With r2SCAN molecular dynamics, we obtain for the recoil ejection of TiO from the surface of initially bare TiN(100), then modified (added O: 8.4 per nm²) (kick along the outward normal to the group TiO as a whole with ligands that it shared with its neighbours, which has 5 Ti-N and 1 O-Ti bonds to the surface and whose Ti lies 1.80 Å below the highest atom, 0.71 nm² cell at 0 K, one trajectory after a recoil of 13.85 eV) a restoring force on the TiO group at t = 83.65 fs of 1.64 eV/Å, a restoring force on the TiO group at t = 104.53 fs of 1.36 eV/Å, a restoring force on the TiO group at t = 124.18 fs of 1.11 eV/Å, a restoring force on the TiO group at t = 152.25 fs of 0.46 eV/Å and a restoring force on the TiO group at t = 183.1 fs of 0.26 eV/Å.